| Compound | Symmetry | Case | Method | Remark | Result |
|---|---|---|---|---|---|
| Sr2NbTiO6 | P4/mmm | +1.5% biaxial strain in the (100) plane | PET-OMAD-S (machine-learned potential) | - | energy relative to the unstrained structure 6.534 meV per atom; mean biaxial stress (tension positive) 5.436 GPa |
| Cd3SSeTe | P3m1 | (11-20) in-plane biaxial strain of -3%, no out-of-plane cell relaxation | DFT (PBEsol) | doubtful | energy relative to the unstrained structure 20.67 meV per atom |
| SnHfSe2Te2 | Pm | (100) in-plane biaxial strain of +2.4%, no out-of-plane cell relaxation | rev-vdW-DF2 | - | energy relative to the unstrained structure 9.429 meV per atom; mean biaxial stress (tension positive) 2.052 GPa |
| SnTiBa2O6 | P4/mmm | +1.5% equibiaxial strain in (001) | DFT (PBE) | - | energy relative to the unstrained structure 5.209 meV per atom; mean biaxial stress (tension positive) 4.057 GPa |
| Ti2Sc2O7 | C2/m | -0.75% equibiaxial strain in (010) | PET-OMat-S (machine-learned potential) | - | energy relative to the unstrained structure 0.902 meV per atom; mean biaxial stress (tension positive) -1.479 GPa |
| MoSeTe | P-6m2 | (0001) in-plane biaxial strain of -3%, no out-of-plane cell relaxation | rev-vdW-DF2 | doubtful | energy relative to the unstrained structure 26.41 meV per atom |
| alpha-Si3N4 | P31c | -2.4% equibiaxial strain in (0001) | SevenNet-0 (machine-learned potential) | - | energy relative to the unstrained structure 17.75 meV per atom; mean biaxial stress (tension positive) -11.21 GPa |
| Mo2S2SeTe | P3m1 | +2% uniaxial deformation along [0001] | PBE+D2 | - | energy relative to the unstrained structure 1.430 meV per atom; σ_uniaxial (tensile > 0) 1.048 GPa |